{"compound": "TiN", "space_group": "Fm-3m", "system": "interstitial S, most stable site, S takes a site of N and pushes that atom out, S next to 6 Ti and 6 N, host N displaced off the lattice sites, S taken from S2 gas", "method": "PBEsol on rescaled r2SCAN geometries", "remark": "not checked against measurements; the small cell strains the interstitial, raising its energy", "heat of solution without zero-point correction [eV]": 6.46, "solution energy including r2SCAN zero-point energy [eV]": 6.51}
{"compound": "amorphous SiC:H with a hydrogen content of 42 at.% (simulation cell Si40C44H60)", "system": "one He atom, energetically preferred site in one glass model, centered 2.31 Å from the nearest atom of the unperturbed network, closest approach He–H at 2.35 Å", "method": "r2SCAN+rVV10", "remark": "not checked against measurements; the glass is a bond-switching model", "solution energy (relative to the free gas, negative if bound) [eV]": 0.00, "ZPE term in the dissolution energy [eV]": 0.02}
{"compound": "an extra Mg atom in amorphous Al2O3", "system": "charge 0, mean over cells' lowest sites", "method": "r2SCAN+rVV10 on r2SCAN geometries", "remark": "not checked against measurements; a learned potential made the glass; charge or spin leaves the guest in some cells", "solution energy referenced to bulk Mg [eV]": 0.41, "formation energy with μ_Mg set to the energy of an isolated Mg atom [eV]": -1.40}
{"compound": "cubic scandium trialuminide (Al3Sc)", "space_group": "Pm-3m, no. 221", "system": "P trapped at a vacancy of Sc, P with 8 Al and 1 Sc neighbors, incl. vacancy formation, μ_P from PH3 with H2 released, μ_Sc from pure Sc", "method": "r2SCAN+rVV10 on rescaled r2SCAN geometries", "remark": "not checked against measurements", "heat of solution without zero-point correction [eV]": 2.91, "solution energy including r2SCAN zero-point energy [eV]": 2.71}
{"compound": "hexagonal tungsten carbide (WC)", "space_group": "P-6m2, no. 187", "system": "Co_W", "method": "optB86b-vdW on r2SCAN geometries", "remark": "not checked against measurements", "Co impurity formation energy, referenced to bulk Co and bulk W [eV]": 2.69}
{"compound": "cubic ScAl", "space_group": "Pm-3m, no. 221", "system": "O trapped at a vacancy of Sc, O coordination: 2 Al + 3 Sc, incl. E_f of the Sc vacancy, μ_O from O2(g), μ_Sc from elemental Sc", "method": "r2SCAN+rVV10 on rescaled r2SCAN geometries", "remark": "not checked against measurements; a site further from the vacancy may bind it more", "heat of solution without zero-point correction [eV]": -3.67, "solution energy including r2SCAN zero-point energy [eV]": -3.64}
{"compound": "cubic rhodium aluminide (RhAl)", "space_group": "Pm-3m, no. 221", "system": "N trapped at a vacancy of Al, N with 4 Al and 1 Rh neighbors, one Rh leaving its site to form the antisite Rh_Al, incl. vacancy formation, μ_N from N2(g), μ_Al from pure Al", "method": "DFT-r2SCAN", "remark": "not checked against measurements", "heat of solution without zero-point correction [eV]": 4.87, "solution energy E_sol including zero-point energy [eV]": 4.89}
{"compound": "organosilicate glass (SiCOH) with one methyl group to each Si (modelled as Si22C22O33H66)", "system": "one He atom, at one cell's lowest site, centred 2.73 Å from the nearest atom of the undisturbed glass, closest contact He to H 2.74 Å", "method": "r2SCAN+rVV10", "remark": "not checked against measurements; the glass is a bond-switching model", "solution energy (relative to the free gas, negative if bound) [eV]": -0.03, "ZPE term in the dissolution energy [eV]": 0.01}
{"compound": "hybrid organosilica glass (SiCOH) with CH2 substituted for one in four bridging oxygens (simulation cell Si32C16O48H32)", "system": "one He atom, energetically preferred site in one glass model, centered 2.79 Å from the nearest atom of the unperturbed network, closest approach He–H at 2.80 Å", "method": "PBE0-D3(BJ) on r2SCAN+rVV10 geometries", "remark": "not checked against measurements; the glass is a bond-switching model", "solution energy (relative to the free gas, negative if bound) [eV]": -0.04}
{"compound": "extra Na atom in OSG (SiCOH) with a CH3:Si ratio of 1:3", "system": "charge state +1, E_F at midgap, averaged over the lowest-energy site of each cell", "method": "r2SCAN+rVV10 on r2SCAN geometries", "remark": "not checked against measurements; the glass is a bond-switching model", "solution energy referenced to bulk Na [eV]": -1.57, "formation energy with μ_Na set to the energy of an isolated Na atom [eV]": -2.70}
{"compound": "phosphosilicate glass with one P to eight Si (modelled as Si32P4O74)", "system": "one H2 molecule, at one cell's lowest site, centred 2.97 Å from the nearest atom of the undisturbed glass, closest contact H to O 2.61 Å", "method": "rev-vdW-DF2 on r2SCAN+rVV10 geometries", "remark": "not checked against measurements; the glass is a bond-switching model", "solution energy (relative to the free gas, negative if bound) [eV]": -0.12}
{"compound": "InGaZnO4 with an amorphous structure", "system": "one He atom, energetically preferred site in one glass model, centered 1.35 Å from the nearest atom of the unperturbed network, closest approach He–O at 2.55 Å", "method": "r2SCAN+rVV10", "remark": "not checked against measurements; a learned potential made the glass; bonds of the glass change", "solution energy (relative to the free gas, negative if bound) [eV]": 0.24, "ZPE term in the dissolution energy [eV]": 0.05}